DFT results

ScAuCuGa (F-43m), (110) surface, 8.9 Å film by PBEsol → surface energy 1.33 J/m2
orthorhombic CaLiSb (001) (Pnma, #62), film 12.3 angstroms in thickness by WC → surface energy 0.87 J/m2
rhombohedral AlS2Sn (11-20) (R-3m, #166), film 6.9 angstroms in thickness by PBEsol → surface energy 0.43 J/m2
Ir5InGa4 (P4/mmm), (101) surface, 11.8 Å film by r2SCAN+SOC (remark: doubtful: it includes the strain energy of another functional's geometry) → surface energy 2.08 J/m2
ZrAuIn (P-62m), (10-10) surface, 6.2 Å film by PBEsol → surface energy 1.64 J/m2
hexagonal BrTl (11-20) (P6_3/mmc, #194), film 11.2 angstroms in thickness by HSE06 → surface energy 0.11 J/m2
tetragonal HfNbPdTi (110) (P4mm, #99), film 9.2 angstroms in thickness by PET-MAD-S 1.6 (machine-learned potential) → surface energy 1.96 J/m2
monoclinic Al4Cu2Ti3 (010) (C2/m, #12), film 8.5 angstroms in thickness by HSE06 (remark: doubtful: it includes the strain energy of another functional's geometry) → surface energy 1.81 J/m2